| Compound | System | Functional | Remark | A in the step energy per length β(w) = β0 + A/w² (w = terrace width) [meV Å] |
|---|---|---|---|---|
| MoSi₂ (moly disilicide) | step along [1-11] on the (110) surface, C11b type, unreconstructed surface, single-layer step | PBEsol | not checked against measurements; not resolved from the numerical error | 64 |